Calculated properties

When the (010) surface of Ni4IrN in Cmmm is calculated with DFT-r2SCAN, the r2SCAN molecular adsorption energy of H$_{2}$O is -0.29 eV.
When the (010) face of Pt$_{7}$Ni$_{3}$Co$_{5}$ in Cmmm, orthorhombic is calculated with DFT-r2SCAN, the r2SCAN molecular adsorption energy of H$_{2}$O is -0.29 eV.
When the (010) face of BiAgNb$_{6}$ in Cmcm, orthorhombic is calculated with DFT-r2SCAN, the r2SCAN molecular adsorption energy of H$_{2}$O is -0.31 eV.
When the (0001) face of Au$_{2}$V$_{4}$C$_{3}$ in P-6m2, hexagonal is calculated with DFT-r2SCAN, the r2SCAN molecular adsorption energy of H$_{2}$O is -0.24 eV.
When the (001) face of PdW$_{3}$ in P4/nmm, tetragonal is calculated with DFT-r2SCAN, the r2SCAN molecular adsorption energy of H$_{2}$O is -0.55 eV.
When the (10-10) face of AlHf$_{2}$N MAX phase in P6$_{3}$/mmc, hexagonal is calculated with DFT-r2SCAN, the r2SCAN molecular adsorption energy of H$_{2}$O is -0.86 eV.
When the (111) face of Al$_{3}$Ta$_{3}$C in Fd-3m, cubic is calculated with DFT-r2SCAN, the r2SCAN molecular adsorption energy of H$_{2}$O is -0.82 eV.
We ran DFT-r2SCAN on the (001) surface of Pt3Si in P4/nmm and found that its r2SCAN molecular adsorption energy of H$_{2}$O is -0.41 eV.
We ran DFT-r2SCAN on the (001) face of AuWTa$_{2}$ in Cmme, orthorhombic and found that its r2SCAN molecular adsorption energy of H$_{2}$O is -0.30 eV.
When the (110) surface of PdTl2 in I4/mcm is calculated with DFT-r2SCAN, the r2SCAN molecular adsorption energy of H$_{2}$O is -0.24 eV.
When the (001) surface of Ir10Au22Be15 in P2/m is calculated with DFT-r2SCAN, the r2SCAN molecular adsorption energy of H$_{2}$O is -0.24 eV.
We ran DFT-r2SCAN on the (110) face of Cr$_{3}$O$_{5}$ in Cmcm, orthorhombic and found that its r2SCAN molecular adsorption energy of H$_{2}$O is -1.09 eV.
When the (0001) face of AlAu$_{3}$Hf$_{4}$N$_{2}$ in P-3m1, trigonal is calculated with DFT-r2SCAN, the r2SCAN molecular adsorption energy of H$_{2}$O is -0.73 eV.
We ran DFT-r2SCAN on the (110) face of Heusler Ni$_{2}$LiGe in Fm-3m, cubic and found that its r2SCAN molecular adsorption energy of H$_{2}$O is -0.63 eV.
When the (0001) face of AlPt$_{8}$Pd$_{4}$Ni in R-3m, rhombohedral is calculated with DFT-r2SCAN, the r2SCAN molecular adsorption energy of H$_{2}$O is -0.38 eV.
When the (101) surface of Rh3Si in I4/mcm is calculated with DFT-r2SCAN, the r2SCAN molecular adsorption energy of H$_{2}$O is -0.55 eV.
When the (0001) face of Al$_{2}$Ni$_{18}$Fe$_{3}$B$_{6}$ in R-3m, rhombohedral is calculated with DFT-r2SCAN, the r2SCAN molecular adsorption energy of H$_{2}$O is -0.64 eV.
When the (0001) face of Zr$_{5}$N$_{6}$ in P-3m1, trigonal is calculated with DFT-r2SCAN, the r2SCAN molecular adsorption energy of H$_{2}$O is -0.49 eV.
When the (112) face of Ir$_{4}$Ge$_{5}$ in P-4c2, tetragonal is calculated with DFT-r2SCAN, the r2SCAN molecular adsorption energy of H$_{2}$O is -0.71 eV.
We ran DFT-r2SCAN on the (114) face of AlPt$_{9}$Co$_{4}$Fe$_{2}$ in P4/mmm, tetragonal and found that its r2SCAN molecular adsorption energy of H$_{2}$O is -0.68 eV.
When the (0001) face of Au$_{2}$Ta$_{6}$C$_{3}$ in R-3m, rhombohedral is calculated with DFT-r2SCAN, the r2SCAN molecular adsorption energy of H$_{2}$O is -0.25 eV.
When the (11-21) face of RuCoAs in P-62m, hexagonal is calculated with DFT-r2SCAN, the r2SCAN molecular adsorption energy of H$_{2}$O is -0.49 eV.
When the (001) face of ordered TiGe$_{0.5}$Si$_{1.5}$ in Pmma, orthorhombic is calculated with DFT-r2SCAN, the r2SCAN molecular adsorption energy of H$_{2}$O is -0.25 eV.
When the (102) face of famatinite Cu$_{3}$SbS$_{4}$ in I-42m, tetragonal is calculated with DFT-r2SCAN, the r2SCAN molecular adsorption energy of H$_{2}$O is -0.52 eV.